ωB97M-V/SMD//B3LYP-D4 with no outer waters gives aqueous [WO2(C2HO4)2(C2H2O4)(H2O)] (distorted octahedral, singlet, ligand bound by 3 carboxyl O, protonated at carboxyl O ×4; ligand, in any protonation state: oxalate) a q_IAO(W) of 2.05 e, an average net charge per C₂HO₄ ligand from IAO population analysis of -0.50 e, a C₂H₂O₄ ligand group charge from intrinsic atomic orbital analysis of 0.01 e, an IAO atomic charge averaged over the oxo O atoms of -0.62 e, a net charge on the water ligand from IAO population analysis of 0.18 e and an intrinsic atomic orbital (IAO) charge of the most positive hydrogen of 0.447 e.